## tetragonal IrRh3 [P4/mmm]
PBEsol results
volume: 13.6 A^3/atom